| Formula | Space group | Case | Functional | Result |
|---|---|---|---|---|
| In2AlLaO6 | R-3 | - | SevenNet-0 (machine-learned potential) | lowest optical phonon at the zone centre (negative if imaginary) 105.4 cm⁻¹ |
| NbZrAs | I4/mmm | ε_biax = -1.6% in the (001) plane | r²SCAN | lowest optical phonon at the zone centre (negative if imaginary) 113.0 cm⁻¹ |
| Cu2SiTe3 | Cmc21 | - | PBEsol | lowest optical phonon at the zone centre (negative if imaginary) 37.22 cm⁻¹ |
| BaSrBiVO6 | R3 | on the lattice of BaSrBiSbO6 | PET-OMat-S (machine-learned potential) | lowest optical phonon at the zone centre (negative if imaginary) 88.49 cm⁻¹ |
| GaAl4P5 | I-4 | - | GFN1-xTB (tight binding) | lowest optical phonon at the zone centre (negative if imaginary) 117.0 cm⁻¹ |
| InZn2Hf3 | P4/mmm | - | PBEsol | lowest optical phonon at the zone centre (negative if imaginary) 63.22 cm⁻¹; resistivity from phonons at 300 K (in the basal plane) 22.39 μΩ cm; resistivity from phonons at 300 K (along c) 47.20 μΩ cm; electron-phonon coupling constant λ 0.395; electrons' mean free path at 300 K 5.179 nm |
| GaCd2CuSe4 | I-4 | - | HSE06 | lowest optical phonon at the zone centre (negative if imaginary) 51.52 cm⁻¹ |
| InGa | P-6m2 | - | PBEsol | lowest optical phonon at the zone centre (negative if imaginary) 47.01 cm⁻¹ |
| Ta2LuGe2 | I4/mmm | - | PBEsol | lowest optical phonon at the zone centre (negative if imaginary) 92.05 cm⁻¹ |
| CdFrCl3 | P63/mmc | - | PET-MAD-S 1.6 (machine-learned potential) | lowest optical phonon at the zone centre (negative if imaginary) 23.28 cm⁻¹ |
| Zn3CdMg2Te6 | P3m1 | +2.4% biaxial strain parallel to (0001), zero out-of-plane strain | r²SCAN | lowest optical phonon at the zone centre (negative if imaginary) 22.89 cm⁻¹; mean electronic relative permittivity 6.786; long-wavelength refractive index (mean over directions) 2.605 |
| Al2Ni4ZrY | P-6m2 | - | PET-OMat-S (machine-learned potential) | lowest optical phonon at the zone centre (negative if imaginary) 108.3 cm⁻¹ |
| PdAuAgIn | I-4m2 | - | SevenNet-0 (machine-learned potential) | lowest optical phonon at the zone centre (negative if imaginary) 68.64 cm⁻¹ |
| NaNO2 | C2 | - | PBEsol | lowest optical phonon at the zone centre (negative if imaginary) 47.49 cm⁻¹ |
| Hg2Cd2SeS2Te | Pm | - | SG4 | lowest optical phonon at the zone centre (negative if imaginary) 14.05 cm⁻¹ |
| Mo3TaN4 | P-3m1 | - | PBEsol | lowest optical phonon at the zone centre (negative if imaginary) 106.3 cm⁻¹; resistivity from phonons at 300 K (in the basal plane) 11.68 μΩ cm; resistivity from phonons at 300 K (along c) 50.03 μΩ cm; electron-phonon coupling constant λ 0.649; electrons' mean free path at 300 K 5.776 nm |